DFT results

Zn(OH)Br (#19) was studied in r2SCAN+rVV10, where its K_0 equals 17 GPa.
BaPbLaF7 (#8) was studied in DFT-r2SCAN, where its volume per atom equals 16 Å^3/atom.